AlVO3 in Pm-3m; LDA; formation energy -2.19 eV/atom
Hf2Ti2CN3 in R-3m, No. 166; PBEsol; formation energy -1.71 eV/atom
BaCaHf2O6 in I-42m, No. 121; MACE-MPA-0+D3(BJ) (machine-learned potential); formation energy -3.59 eV/atom
CaPd2As2 in I4/mmm; PBE; formation energy -0.73 eV/atom
Cr3Pb in Pm-3n, No. 223; r2SCAN (remark: doubtful); formation energy 0.87 eV/atom
Mg4As2Te in P4/mmm, No. 123; MACE-MPA-0 (machine-learned potential); formation energy -0.38 eV/atom
MgYV2O6 in P2_1, No. 4; PBE+U; formation energy -3.00 eV/atom
Tl2Ga2SSe3 in P3m1, No. 156; rev-vdW-DF2 (remark: doubtful: it includes the strain energy of another functional's geometry); formation energy -0.34 eV/atom
NiPd in Pm-3m; PET-OMat-S (machine-learned potential); formation energy 0.06 eV/atom
HfZr2O6 in Immm, No. 71; MACE-MPA-0 (machine-learned potential); formation energy -3.52 eV/atom
La2Al3Pb in Pmm2, No. 25; PET-OMat-S (machine-learned potential); formation energy -0.45 eV/atom
FePCl in Pmn21; PBEsol; formation energy -0.50 eV/atom